Calculated properties

At the rigid-ion Morse (force field) level, ordered Sn0.5Si0.25Ge0.25O2 (space group Immm, orthorhombic) shows a bulk modulus of 253 GPa. According to PET-OMat-S (machine-learned potential), Co5Os (space group R32) has a shear modulus (Hill average) of 116.6 GPa, a Young's modulus (Hill average) of 282.2 GPa, a highest zone-centre vibration of the computed cell of 276.9 cm⁻¹, an energy of mixing from Os and Co in the P63/mmc structure of 84.47 meV/atom, a Poisson's ratio (Hill average) of 0.210 and a longitudinal speed of sound in a polycrystal of 5.136 km/s. According to HSE06@PBE, an isolated sheet of litharge (lead monoxide) (number of layers: 2) has a calculated band gap of 2.86 eV. As measured, bulk PbO (tetragonal, P4/nmm) has a band gap of 1.9 eV (indirect). At the r2SCAN level, Sr3CdIrO6 (space group R-3c) (remark: doubtful: it includes the strain energy of another functional's geometry) shows a formation energy of -2.20 eV per atom.